Calculated properties

## Al(N(CH3)2)Cl2 adsorbed on Al-terminated Ni2Al3(10-11)
detailed balance with unit sticking on RPBE//rev-vdW-DF2 results
remark: the same calculation in rev-vdW-DF2 missed its lab check on binding energies
log10 k$_{des}$ (s⁻¹) at 200 °C: 0.1
log10 k$_{des}$ (s⁻¹) at 300 °C: 3.2
log10 k$_{des}$ (s⁻¹) at 400 °C: 5.4